Simulation summary

r2SCAN+rVV10 predicts that a free-standing (111) slab of polar orthorhombic (Pca21) Hf<sub>0.5</sub>Zr<sub>0.5</sub>O<sub>2</sub> with 3 cation layers (polar c axis, alternating Hf/Zr planes, 4 × (O → 2 F) per 45 Å² surface cell on each side) (remark: not checked against measurements; it may have no barrier to the lower form; only metastable) has an effective CN in cation plane 1, counted from the surface toward which the polarization points of 6.6, an effective CN in cation plane 2, counted from the surface toward which the polarization points of 6.0 and an effective CN in cation plane 3, counted from the surface toward which the polarization points of 6.6. r2SCAN+rVV10 predicts that a free-standing (001) slab of polar orthorhombic (Pca21) ZrO<sub>2</sub> with 8 cation layers (polar c axis, F⁻ adsorption on the positive face and F-for-O substitution on the negative face, 1 of each per 27 Å² surface cell) (remark: not checked against measurements) has an effective CN in cation plane 1, counted from the surface toward which the polarization points of 5.4, an effective CN in cation plane 2, counted from the surface toward which the polarization points of 6.9, an effective CN in cation plane 3, counted from the surface toward which the polarization points of 6.8, an effective CN in cation plane 4, counted from the surface toward which the polarization points of 6.8, an effective CN in cation plane 5, counted from the surface toward which the polarization points of 6.8 and an effective CN in cation plane 6, counted from the surface toward which the polarization points of 6.8. r2SCAN+rVV10 gives an M-phase (P21/c) HfO<sub>2</sub> (111) film with 5 layers of metal ions and vacuum on both sides (surface excess of 4 O per 49 Å² on each side, as peroxo species) (remark: not checked against measurements) a mean effective coordination number CN_eff for cation plane 1 from the top surface and its counterpart from the bottom surface of 7.1, a mean effective coordination number CN_eff for cation plane 2 from the top surface and its counterpart from the bottom surface of 6.7 and a mean effective coordination number CN_eff for cation plane 3 from the top surface and its counterpart from the bottom surface of 6.7.